First-principles data

Formula, Space group, System, Theory, Remark, Result
peroxide defect formed by hole self-trapping (charge state +2) in a-Ga2O3, -, "on atoms within a few Å of an O site at the top of the valence band, originally bonded to Ga at 1.84 Å, Ga at 1.92 Å, Ga at 2.11 Å", HISS, "a learned potential made the glass; not checked against measurements, and a related check on crystals missed; one site in one model", transition level below conduction band (+2/0) 2.81 eV; transition level above valence band (+2/0) 1.62 eV
hexagonal TaN (tantalum nitride), P-6m2, Cu diffusing interstitially, optB86b-vdW on r2SCAN geometries, not checked against measurements; a lower path may be missing, migration barrier (in all three dimensions) 3.86 eV; solution energy at the highest saddle (against bulk Cu) 11.55 eV